Simulation summary

Pt6Te3Se (space group R3) by HSE06 → lowest ω_opt(Γ) (< 0 if imaginary) 51.83 cm⁻¹
TaAuAl (space group I4mm) by PBEsol → formation enthalpy -0.26 eV per atom
SnMoS4 (space group Pm) by rVV10 → formation enthalpy -0.44 eV per atom
LaScNi2Al2 (space group P-3m1) by HSE06 → D(E) averaged from about 0.2 eV below to about 0.2 eV above EF 0.610 states/eV per atom
Rb2K3AuO2Te (space group Pmm2) by SCAN+rVV10 (remark: doubtful) → hole effective mass (harmonic mean over directions) 2.038 m_e
aluminium tantalate (space group P2/c) by PBEsol (remark: without LO-TO splitting) → maximum zone-center phonon frequency (no LO-TO splitting) 845 cm⁻¹
Ti4ZrRh (space group P4/mmm) by PBEsol → second-order elastic constant C33 152.1 GPa, second-order elastic constant C44 63.32 GPa, intraband plasma frequency ωp (isotropic average) 4.088 eV, in-plane Drude plasma frequency 4.629 eV, free-carrier plasma energy in the c direction 2.700 eV, product of resistivity and electron mean free path, averaged over directions 10.29 10⁻¹⁶ Ω m²
BeH2 (space group I-42d) by HSE06+BSE → binding energy E_bind of the lowest momentum-direct exciton 0.938 eV, excitation energy of the lowest-lying bright excitonic state 6.092 eV, index of refraction at 589 nm (excitons included) 1.980 [experiment: BeH2 (phase not stated): refractive index = 1.648 (at 589 nm)]
CsRbLiRhBr6 (space group P3m1) by PBEsol → mean clamped-ion dielectric constant 3.817, direction-averaged n(0) 1.954
Bi2Sb2SSeTe4 (space group Cm) by r²SCAN+D3(BJ) → smallest first-neighbour distance of sulfur 2.583 Å, longest S bond length in the first coordination shell 2.822 Å
Zr2TaRu6Sn3 (space group Cmmm) by r2SCAN → theoretical Eg 0.00 eV
Pt5Au (space group P4/mmm), +2.4% biaxial strain in the (001) plane, other dimensions held by optB88-vdW → theoretical Eg 0.00 eV
ZnGe2O5 (space group C2/c) by SevenNet-0 (machine-learned potential) → mean atomic volume 11.8 Å³ per atom
HfNb2N (space group P4/nmm), +1% equibiaxial strain in (001) by PET-MAD-S 1.6 (machine-learned potential) (remark: without LO-TO splitting) → maximum zone-center phonon frequency (no LO-TO splitting) 559 cm⁻¹
MnCd3O4 (space group Pmmm), in the MgCd3O4 lattice by r2SCAN → lowest ω_opt(Γ) (< 0 if imaginary) 92.37 cm⁻¹
NaLuBi2O6 (space group R3) by PBEsol (remark: doubtful) → ε(0) 22.0
PtZnSi (space group F-43m) by vdW-DF-cx → mean atomic volume 16.4 Å³ per atom
CuAlS2 (space group P-4m2), at 6 GPa by r2SCAN → average lattice thermal conductivity at 300 K 13.02 W/m-K, in-plane (⊥ c) lattice thermal conductivity at 300 K 14.15 W/m-K, κL along the c axis at 300 K 10.76 W/m-K, directionally averaged lattice thermal conductivity at 300 K without isotope scattering 13.16 W/m-K
LaO2 (space group C2/m) by r2SCAN → mean atomic volume 15.5 Å³ per atom
ZrAuGa (space group C2/m) by PBEsol → electron-phonon resistivity at 300 K 44.5 micro-ohm cm
Ga4SiO8 (space group C2/m), +4.5% equibiaxial strain in (001) by r2SCAN → lattice constant a 12.85 Å, lattice parameter b 3.075 Å, unit-cell parameter c 9.246 Å, calculated density 5.010 g/cm3, mean distance to the closest neighbouring atom 1.837 Å, smallest first-neighbour distance of silicon 1.711 Å
VIr3 (space group Pm-3m), uniaxially strained by -1.5% along [001] by optB88-vdW (remark: without LO-TO splitting) → maximum zone-center phonon frequency (no LO-TO splitting) 184 cm⁻¹
tetrapalladium sulfide (space group P-421c) by HSE12 → mean atomic volume 14.8 Å³ per atom
GeSi5C6 (space group P-4m2), in the SnSi5C6 lattice by HSE06 → theoretical Eg 2.21 eV
Y2InAlS6 (space group R3) by optB88-vdW → mean atomic volume 22.6 Å³ per atom
SnCdTe2 (space group P3m1) by rVV10 (remark: without LO-TO splitting) → maximum zone-center phonon frequency (no LO-TO splitting) 161 cm⁻¹
KYTe2 (space group P-3m1) by sX-LDA → theoretical Eg 1.74 eV
La2NiZn (space group Fm-3m) by BLYP → theoretical Eg 0.00 eV
Ca2Mg3Cu (space group R-3m) by PET-OMAD-S (machine-learned potential) → mean atomic volume 24.4 Å³ per atom
Co3RuPd4Si4 (space group I-42m) by r2SCAN → formation enthalpy -0.44 eV per atom
MgO (space group P3m1), +3.6% shear strain between [1-100] and [11-20] by HSE06+BSE → index of refraction at 589 nm (excitons included) 1.793 [experiment: unstrained MgO (periclase, Fm-3m): refractive index = 1.74 (visible light)]
CsH2N (space group Cm) by PBEsol → lowest ω_opt(Γ) (< 0 if imaginary) 55.35 cm⁻¹, mean clamped-ion dielectric constant 2.957, direction-averaged n(0) 1.720